Computed values

When the (Sn$_{\mathrm{Hf}}$ + N$_{\mathrm{i}}$) complex in monoclinic HfO$_2$ (charge +2, spin 1/2, about C1 symmetry, nucleus: Hf with 7 O at 2.06 to 2.27 Å and 1 N at 2.38 Å, 2.38 Å from the atom with the most spin) is calculated with DD-PBE0 on HSE06 geometries (remark: the isotropic part lacks core polarization), the isotropic hyperfine coupling constant of ¹⁷⁷Hf is -8.51 MHz and the axial part (A∥ − A$_{iso}$)/2 of the ¹⁷⁷Hf hyperfine tensor is -0.66 MHz.